First-principles data

[LDA (VWN)] delta′-niobium nitride in P63/mmc, -1.6% uniaxial strain parallel to [0001]: DOS near EF (about ±0.2 eV) = 0.215 states/eV per atom, ⟨vF⟩ = 4.758 10⁵ m/s
[PET-OMat-S (machine-learned potential)] Ge2BiGaTe5 in Cm (remark: without LO-TO splitting): highest phonon wavenumber at q = 0 (without LO–TO splitting) = 192 cm-1
[DFT (PBEsol)] GaAlSb2 in Pmm2 (remark: doubtful): directionally averaged lattice thermal conductivity κL at room temperature = 28.13 W m⁻¹ K⁻¹, average lattice thermal conductivity of the isotopically pure crystal at room temperature = 28.63 W m⁻¹ K⁻¹
[r2SCAN meta-GGA] NaMgAsO4 in I-4, pressure: 10 GPa: unit-cell parameter a = 5.177 Å, length of lattice vector c = 6.635 Å, calculated density = 3.477 g/cc, average nearest-neighbor distance ⟨dNN⟩ = 1.782 Å, minimum first-shell coordination distance d_min of Na = 2.183 Å, distance from sodium to the furthest atom in its first coordination sphere = 2.183 Å
[HSE06 hybrid DFT] Mo5WH6 in P-62m: calculated VBM–CBM gap = 0.00 eV
[DFT (PBEsol)] Mn2Co4Al3In3 in I4/mmm: elastic stiffness constant C13 = 121.5 GPa, elastic stiffness constant C33 = 154.0 GPa, elastic stiffness constant C44 = 95.30 GPa, maximum local spin moment = 2.624 Bohr magnetons, isotropic Poisson ratio (VRH) = 0.300, polycrystalline longitudinal elastic wave velocity vl = 5.385 km/s
[r2SCAN meta-GGA] NiAuIn4 in P4/mmm: incompressibility = 84 GPa
[SevenNet-l3i5 (machine-learned potential)] Au4Cr in I4/m (remark: not the ground state): ΔHf = -0.01 eV atom⁻¹